Simulation summary

Task: estimate the PBEsol on HSE06 geometries result for a manganese substitutional on aluminum in wurtzite AlN (charge -1, spin 5/2, about C3v symmetry, nucleus: N with 3 Al at 1.84 to 1.85 Å and 1 Mn at 2.06 Å, 2.06 Å from the atom with the most spin, mean of 3 alike).
Answer: isotropic ¹⁴N hyperfine coupling a 0.62 MHz, axial ¹⁴N hyperfine coupling b (A∥ = a + 2b) 0.28 MHz, quadrupole coupling eQVzz/h of ¹⁴N 0.09 MHz and net spin on the atom (in its Voronoi cell) 0.102 electrons